DFT results

With RPBE//rev-vdW-DF2, we obtain for the bond scission step CF3C(O)CHC(CF3)O* → CF₂C(O)CHC(CF₃)O* + F* on Ru(0001) (hfac: hexafluoroacetylacetonate) an activation barrier from the adsorbed reactant of 0.76 eV.

Calculations on Rh(C₂H₄)(acac)* → Rh(C₂H₄)* + acac* on Rh(211) (acac: acetylacetonate) with RPBE//rev-vdW-DF2 yield an activation barrier from the adsorbed reactant of 0.16 eV.

Calculations on splitting of chemisorbed SiBrCH₃ into adsorbed SiCH₃ and a bromine adatom on Si-terminated MoSi₂(112) with the tetragonal structure with rev-vdW-DF2 (remark: this method missed its lab check) yield an activation barrier from the adsorbed reactant of 0.20 eV.

With rev-vdW-DF2, we obtain for the reaction MoO2Cl2* → MoOCl2* + O* on Mo(110) precovered with 10.7 H per nm² (1.12 nm² cell) (remark: this method missed its lab check on clean surfaces' barriers; the layer rearranges into a higher form than its reference, and a lower one may exist; it may split as it lands) an activation barrier from the adsorbed reactant of 0.26 eV.

Calculations on SiCl₂I* dissociation to SiCl₂* + I* on the CoSi(100) surface exposing both Co and Si with r2SCAN+rVV10//rev-vdW-DF2 (remark: the same calculation in rev-vdW-DF2 missed its lab check; the slab's lower magnetic state isn't used) yield an activation barrier from the adsorbed reactant of 0.13 eV.

Calculations on TiF₂_ad → TiF_ad + F_ad on TiSi₂(021) (C49 phase, Si termination, axes b > c > a) with r2SCAN+rVV10//rev-vdW-DF2 (remark: the same calculation in rev-vdW-DF2 missed its lab check; the surface itself rearranges) yield an activation barrier from the adsorbed reactant of 0.60 eV.

With optB88-vdW//rev-vdW-DF2, we obtain for CH₃N(C)CH₂CH₂N(CH)CH₃* dissociation into CH₃N(C)CH₂CH₂NCH₃* and CH* on the Al/Ni-terminated NiAl(110) surface (remark: the same calculation in rev-vdW-DF2 missed its lab check) an activation barrier from the adsorbed reactant of 0.72 eV.

With optB88-vdW//rev-vdW-DF2, we obtain for the reaction N2* → 2 N* on Ir(211) (remark: the same calculation in rev-vdW-DF2 missed its lab check; a much lower path may exist) an activation barrier from the adsorbed reactant of 1.63 eV and an energy of the transition state relative to the gas-phase reactant of 0.67 eV.